At the r2SCAN level, FeNi3 (space group I4/mmm, #139) shows a net spin moment of 1.27 μB per atom. Measurements on FeNi3 (Cu3Au type, Pm-3m) find a saturation moment per atom of 1.2 μB (ordered, approximate).

At the r2SCAN level, NaBiAl2O6 (space group R3, #146) shows a theoretical bandgap energy of 1.30 eV.

According to r2SCAN, LaNiRuP2 (space group I-4m2) has a shear modulus of elasticity of 43 GPa and a Young's modulus (Y) of 115 GPa.

According to PBE, ZrBe2 (space group Fd-3m) has a ΔE_f of -0.08 eV/atom.

At the r2SCAN level, KNa2Mn3As3 (space group P4/nmm) shows a ΔE_f of -0.68 eV/atom.

At the PBE level, Ce2Ir4Si3P (space group P4mm) shows a ΔE_f of -1.02 eV/atom.

At the r2SCAN linear response level, KMnCl3 (space group Pm-3m, #221) (transition: Néel) shows a θ_CW (linear response) of -254 K, an energy width of the spin-wave dispersion from a linear-response (LR) calculation of 24 meV and a spin-wave velocity v_sw from linear-response theory of 10.7 km/s. When KMnCl3 (tetragonal) is measured, the Curie-Weiss temperature is -122 K.

According to rev-vdW-DF2, PbICl (space group Pnma, #62) has a ΔE_f of -0.99 eV/atom.

At the r2SCAN+U+rVV10 level, MnNbBr4 (space group P63mc) shows a ρ of 4.53 g/cc.

At the r2SCAN+rVV10 level, La2Cr2O5N (space group P1, #1) shows a ΔE_f of -2.85 eV/atom.

At the r2SCAN level, Zr4PtSi4 (space group C2/m) shows a theoretical bandgap energy of 0.00 eV.

At the r2SCAN level, KMnBr3 (space group Pnma) shows a ΔE_f of -1.54 eV/atom.